Calculated properties

| crystal | system | method | remark | outward kinetic energy left to the Cu once it has escaped (estimated after a recoil of 8.799 eV) [eV] |
|---|---|---|---|---|
| clean Cu(100) | recoil ejection of Cu from the surface, outermost Cu with 8 Cu–Cu bonds to the surface, kicked 50° from the outward normal at a random open azimuth, 1.01 nm² cell, 0 K | r2SCAN molecular dynamics | not checked against measurements; may be off, as the trajectory didn't conserve energy well | 0.02 |